First-principles data

| formula | symmetry | theory | plasma frequency [eV] | rms Fermi velocity [×10⁵ m/s] | resistivity times mean free path [×10⁻¹⁶ Ω m²] | lowest plasma frequency [eV] | highest plasma frequency [eV] | resistivity times mean free path along best axis [×10⁻¹⁶ Ω m²] |
|---|---|---|---|---|---|---|---|---|
| Y2AuGe2 | #12 | DFT-r2SCAN | 2.78 | 3.69 | 27.3 | 2.28 | 3.32 | 19.7 |
| FeCoB2 | Pmn21 | DFT-r2SCAN | 2.97 | 2.42 | 15.3 | 2.84 | 3.11 | 12.5 |
| Ba2Pt4ZnIn3 | #115 | DFT-r2SCAN | 4.44 | 6.17 | 16.2 | 3.19 | 4.95 | 13.0 |
| LaY3Al8 | #156 | DFT-r2SCAN | 3.49 | 4.17 | 18.7 | 3.32 | 3.80 | 16.7 |
| HfZrNb2Ge2 | #107 | DFT-r2SCAN | 4.51 | 5.59 | 14.4 | 3.76 | 4.85 | 12.9 |
| BaAgBi3 | #31 | r2SCAN+rVV10 | 2.93 | 4.96 | 30.8 | 2.71 | 3.19 | 25.5 |
| Hf2TiC3 | #62 | DFT-r2SCAN | 3.29 | 6.26 | 30.4 | 3.15 | 3.39 | 29.1 |
| BaZrAs2 | #166 | r2SCAN+rVV10 | 1.96 | 5.58 | 72.5 | 1.80 | 2.04 | 67.4 |
| Mg6AgSn | #123 | DFT-r2SCAN | 6.58 | 9.97 | 11.8 | 6.45 | 6.85 | 11.2 |
| Hf3Mn2Zn | P4/mmm | DFT-r2SCAN | 4.10 | 3.28 | 11.0 | 2.23 | 4.76 | 8.29 |
| Sr2PdInO6 | #14 | DFT-r2SCAN | 1.01 | 0.92 | 50.5 | 0.89 | 1.11 | 43.9 |
| CeCm4N5 | R-3m | DFT-r2SCAN | 1.99 | 3.63 | 55.8 | 1.09 | 2.31 | 41.0 |
| YbPtSi | #62 | DFT-r2SCAN | 3.01 | 2.63 | 15.8 | 2.14 | 3.77 | 10.2 |
| Zr2NiP | Amm2 | DFT-r2SCAN | 3.24 | 3.13 | 15.1 | 2.50 | 4.00 | 10.3 |
| ZrTi2In4 | #139 | DFT-r2SCAN | 3.05 | 3.29 | 19.1 | 3.01 | 3.13 | 18.4 |
| YRh2Cu3 | #191 | DFT-r2SCAN | 4.21 | 3.44 | 12.1 | 3.93 | 4.73 | 9.54 |